Crystal; Space group; Case; Functional; Density of states within about 0.2 eV of the Fermi level [states/eV per atom]
La2Ag2O5; C2/m, No. 12; (1 0 0) surface, slab thickness = 18.4 Å; r²SCAN-L; 0.285
MgZr3Pt2PdIn2; Amm2; (010) surface, 6.5 Å film; DFT (PBEsol); 1.116